DFT results

Within PBEsol, carbon incorporated on the nitrogen sublattice in cubic trigermanium tetranitride (Ge₃N₄) (I4̄3d, No. 220) (dopant: C, 6.25%) is found to have a net spin moment of the cell of 1 μB and a largest spin moment on one atom of 0.240 μB.

Within AM05, Si substituting for N (site 3 of 8) in Ga3V3N8 (Pm) (1 in 16) is found to have a net spin moment of the cell of 3 μB and a largest spin moment on one atom of 0.647 μB.

The neutral sodium vacancy in alpha-sodium aluminum dioxide (+1.2% biaxial strain in the (0001) plane of the ordered structure, 28-atom supercell) was studied in PBE, where its net spin moment of the cell equals 1 μB and its largest spin moment on one atom equals 0.064 μB.

Within PBEsol, silicon incorporated on the gallium sublattice (next to 6 Gd and 3 Mg) in hexagonal MgGdGa (P6̄2m, No. 189) (dopant: Si, 11.1%) is found to have a net spin moment of the cell of 63.75 μB and a largest spin moment on one atom of 6.987 μB.

Within PBE, the neutral titanium vacancy (site 1 of 2) in orthorhombic ordered Hf₀.₂₅Ti₀.₇₅O₂ (Cmmm, No. 65) (24 atoms per supercell) is found to have a net spin moment of the cell of 3.974 μB and a largest spin moment on one atom of 0.438 μB.

Within r²SCAN+rVV10, Sc substituting for Mo (site 2 of 3) in WMo3S8 (Pmm2) (1 in 6) (remark: doubtful: the moment doesn't fit the electron count, so bands are partly filled on this k-mesh) is found to have a net spin moment of the cell of 1.3 μB and a largest spin moment on one atom of 0.297 μB.

Within r²SCAN+rVV10, tellurium incorporated on the bromine sublattice in a sheet of Sc₂F₃Br₃ (1-in-12 replacement) is found to have a net spin moment of the cell of 1 μB and a largest spin moment on one atom of 0.465 μB.

Within PBE+D4, the neutral calcium vacancy in rhombohedral caesium calcium hydride (CsCaH₃) (R3̄m, No. 166) (-1% biaxial strain in the (111) plane of the ordered structure, 45-atom supercell) is found to have a net spin moment of the cell of 2 μB and a largest spin moment on one atom of 0.261 μB.

The neutral gold vacancy in cubic AuMnSn (F4̄3m, No. 216) (24 atoms per supercell) was studied in rev-vdW-DF2 (remark: doubtful), where its net spin moment of the cell equals 31.96 μB.

A neutral boron self-interstitial in hexagonal boron nitride (BN) (P6̄m2, No. 187) (biaxially strained by -3% in the (0001) plane, cell of 36 atoms) was studied in rev-vdW-DF2, where its net spin moment of the cell equals 1 μB and its largest spin moment on one atom equals 0.312 μB.

Carbon incorporated on the nitrogen sublattice (site 2 of 2) in beta-trisilicon tetranitride (1-in-16 replacement) was studied in PBE+D3, where its net spin moment of the cell equals 1 μB and its largest spin moment on one atom equals 0.374 μB.

Nitrogen incorporated on the oxygen sublattice (site 2 of 5) in monoclinic ordered Ge₀.₅Si₀.₅O₂ (C2, No. 5) (dopant: N, 4.17%) was studied in PBE, where its net spin moment of the cell equals 1 μB and its largest spin moment on one atom equals 0.277 μB.